Computed values

Within r2SCAN with HSE06 band edges, K on Ba's site in BaGeO3 in P212121 (in the growth that favours it most) is found to have a formation energy at the VBM for charge state +1 of 1.64 eV, a formation energy at the VBM for charge state 0 of 1.68 eV and a formation energy at the VBM for charge state -1 of 3.19 eV.

Within r2SCAN+U, a (010) slab of BiMnO5As in P-1, triclinic (a half-occupied layer of O termination above a half-occupied layer of Bi, a half-occupied layer of Bi, a half-occupied layer of O and O) is found to have a change in distance of the outermost O atoms from the slab midplane on relaxation of -0.32 Å.

Within HSE06, a (112) slab of Cu3Sr2O4Cl2 in I4/mmm, tetragonal (Cu2O2 termination above Sr, from the bulk band edges) is found to have a CBM depth below vacuum of 2.30 eV.

A carbon substitutional on oxygen paired with the hydrogen interstitial (C_O–H_i) in bixbyite In2O3 in Ia-3, cubic was studied in HSE06, where its metastable ε(+1/+2) − E_v equals 2.12 eV, its metastable E_c − ε(+1/+2) equals 0.49 eV, its metastable ε(-1/0) − E_v equals 2.22 eV and its metastable E_c − ε(-1/0) equals 0.38 eV.

Within HSE06, a (001) slab of Ca2Sb2S5 in P21/c, monoclinic (Sb termination above S, Sb and S, from the bulk band edges) is found to have a CBM depth below vacuum of 3.42 eV.

Within r2SCAN with HSE06 band edges, an oxygen substitutional on sulfur (O_S) in Li4P2S6 in P-3m1, trigonal (6i site, fractional coordinates 0.11, 0.89, 0.74, growth regime where this defect forms most readily) (remark: further charges may be stable) is found to have a formation energy with the Fermi level at midgap of 0.72 eV.

Within r2SCAN with HSE06 band edges, an yttrium-on-tin antisite (Y_Sn) in SnYF7 in P21/c, monoclinic (remark: further charges may be stable) is found to have a FWHM at 300 K of the luminescence from electron capture by a centre of charge 0 of 1.01 eV.

A (100) slab of Sr7GeN6 in Pbcn, orthorhombic (Sr termination above Sr and N) was studied in r²SCAN, where its theoretical surface electronic gap equals 0.60 eV.